YLaTe6, ultrathin sheet, +0.75% biaxial strain in its plane | PBE | D(E) averaged from about 0.2 eV below to about 0.2 eV above E_F: 0.248 states/eV per atom
rhombohedral Zr4CN3 in R-3m, no. 166, +2.4% biaxial strain in the (0001) plane, other dimensions held | PW91 | D(E) averaged from about 0.2 eV below to about 0.2 eV above E_F: 0.311 states/eV per atom
cubic Laves phase Al2Lu in Fd-3m, no. 227 | PBEsol | D(E) averaged from about 0.2 eV below to about 0.2 eV above E_F: 0.584 states/eV per atom | modulus of rigidity (Hill average): 67.64 GPa | Hill-averaged Young's modulus: 161.4 GPa | C11: 190.6 GPa | C12: 36.26 GPa | C44: 61.94 GPa
TaSbS5 in I4mm | r²SCAN | D(E) averaged from about 0.2 eV below to about 0.2 eV above E_F: 0.437 states/eV per atom
tetragonal Ru6NbAl in P4/mmm, no. 123 | LDA+SOC | D(E) averaged from about 0.2 eV below to about 0.2 eV above E_F: 1.314 states/eV per atom
Zr3CN2 in Immm, +2% uniaxial strain along [001], other dimensions held | LDA | D(E) averaged from about 0.2 eV below to about 0.2 eV above E_F: 0.290 states/eV per atom
tetragonal MoReO6 in P4/mmm, no. 123, on the lattice of CrMoO6 | PBEsol | D(E) averaged from about 0.2 eV below to about 0.2 eV above E_F: 0.148 states/eV per atom
C11b WSi2, -1.5% biaxial strain in the (100) plane | PBE | D(E) averaged from about 0.2 eV below to about 0.2 eV above E_F: 0.091 states/eV per atom | total energy per atom referenced to zero strain: 10.33 meV/atom | mean in-plane normal stress in the tension-positive convention: -8.178 GPa
CoNiAl in F-43m, on the lattice of CoCuAl | PBEsol | D(E) averaged from about 0.2 eV below to about 0.2 eV above E_F: 1.688 states/eV per atom | average v_F: 1.646 10⁵ m/s | near-E_F spin polarization: -72.33 % | largest on-site spin moment: 1.358 Bohr magnetons
hexagonal TaWSe2Te2 in P-6m2, no. 187 | optB86b-vdW | D(E) averaged from about 0.2 eV below to about 0.2 eV above E_F: 0.559 states/eV per atom
trigonal TaSi4C3Ge2 in P3m1, no. 156 | PBEsol | D(E) averaged from about 0.2 eV below to about 0.2 eV above E_F: 0.306 states/eV per atom
SrRuO3 in I4/mcm, -2.4% biaxial strain in the (100) plane, other dimensions held | PBE | D(E) averaged from about 0.2 eV below to about 0.2 eV above E_F: 0.484 states/eV per atom | near-E_F spin polarization: -23.06 % | largest on-site spin moment: 0.901 Bohr magnetons | total energy per atom referenced to zero strain: 19.15 meV/atom | mean in-plane normal stress in the tension-positive convention: -10.59 GPa [observed: unstrained SrRuO3 (perovskite, Pnma): ordered moment 1.4 μB (for Ru, neutron diffraction)]